DFT results

Al₂B₄N₅Sb in Cm by r2SCAN+rVV10 (remark: doubtful: the cells may differ in a second way, such as a distortion that only some of them made, so their differences needn't come from the stated change) -> mean distance from the Sb site to its 3 nearest neighbours 2.271 Å